Al4NAsSb2 (space group R3m) by DFT-r2SCAN => formation energy -0.21 eV per atom
TaS2H (space group R3m, rhombohedral) by DFT (LDA) => formation energy -1.08 eV per atom
CaCuAgIn (space group F-43m, cubic) by DFT-r2SCAN => formation energy -0.21 eV per atom
InAlBP3 (space group Pmn21, orthorhombic) by SCAN (remark: doubtful: it includes the strain energy of another functional's geometry) => formation energy -0.30 eV per atom
La2In3Sn (space group Cm, monoclinic) by DFT-PBEsol => formation energy -0.60 eV per atom
CaAuO2 (space group C2/m, monoclinic) by MACE-MPA-0 (machine-learned potential) => formation energy -1.65 eV per atom
scheelite-type ScVO4 by DFT (LDA) => formation energy -3.24 eV per atom
SrTa2O6 (space group P-31m, trigonal) by DFT-PBEsol => formation energy -3.08 eV per atom
K2AlH5 (space group P4/mmm) by SCAN => formation energy -0.33 eV per atom
CdPbSSe (space group P3m1, trigonal) by PET-OMat-S (machine-learned potential) => formation energy -0.50 eV per atom
PdNiSn (space group P4/nmm) by PET-OMat-S (machine-learned potential) => formation energy -0.32 eV per atom
LiTiNO (space group Pmmn) by SevenNet-l3i5 (machine-learned potential) => formation energy -2.03 eV per atom
Mg2Cd3SeS4 (space group Cm) by DFT (LDA) => formation energy -0.96 eV per atom
TaTiSi (space group I4/mmm, tetragonal) by PET-OMat-S (machine-learned potential) => formation energy -0.58 eV per atom
Sr4TeSe3 (space group Pmmm, orthorhombic) by DFT-r2SCAN => formation energy -2.27 eV per atom
MgBePH (space group P3m1, trigonal) by DFT (LDA) (remark: doubtful: it includes the strain energy of another functional's geometry) => formation energy -0.38 eV per atom
Nb2As (space group I4/mmm) by MS-B86bl => formation energy -0.48 eV per atom
In2AlBP4 (space group Amm2, orthorhombic) by DFT (LDA) (remark: doubtful: it includes the strain energy of another functional's geometry) => formation energy -0.13 eV per atom
HfCuZn (space group Immm) by BLYP (remark: doubtful: it includes the strain energy of another functional's geometry) => formation energy -0.13 eV per atom
Ca2O2BrCl (space group C2/m, monoclinic) by MACE-MPA-0+D3(BJ) (machine-learned potential) => formation energy -2.40 eV per atom
Au2Ag5 (space group C2/m, monoclinic) by DFT-PBEsol => formation energy -0.04 eV per atom
LaCoBN (space group P4/nmm, tetragonal) by DFT-PBEsol => formation energy -1.01 eV per atom
CuZrSn (space group P63mc, hexagonal) by TM (remark: doubtful: it includes the strain energy of another functional's geometry) => formation energy -0.50 eV per atom
Mn4Fe2Si5Ge (space group Imm2) by DFT-r2SCAN => formation energy -0.18 eV per atom